Calculated properties

With r2SCAN, we obtain for MoMnPt₂ [P4/mmm] a resistivity times mean free path along worst axis of 48.3 ×10⁻¹⁶ Ω m².

With r2SCAN, we obtain for Mg₅PdIn₄ [P4/mmm] a resistivity times mean free path along worst axis of 13.0 ×10⁻¹⁶ Ω m².

Calculations on Mg₃Ir₂In₃ [P-62m] with r2SCAN yield a resistivity times mean free path along worst axis of 17.0 ×10⁻¹⁶ Ω m².

With r2SCAN, we obtain for Y₆Sc₂Mg [P4₂/mnm] a resistivity times mean free path along worst axis of 70.6 ×10⁻¹⁶ Ω m² and a spin polarisation of current of 2 %.

Calculations on Nb₃Mn [Cmcm] with r2SCAN yield a resistivity times mean free path along worst axis of 17.1 ×10⁻¹⁶ Ω m².

Calculations on Au₂ZnGa [P4/mmm] with r2SCAN yield a resistivity times mean free path along worst axis of 11.1 ×10⁻¹⁶ Ω m².

Calculations on Y4RhSe2S [P2/m] with r2SCAN yield a resistivity times mean free path along worst axis of 26.4 ×10⁻¹⁶ Ω m².

With r2SCAN, we obtain for YPtZnAl₂ [I4mm] a resistivity times mean free path along worst axis of 15.7 ×10⁻¹⁶ Ω m².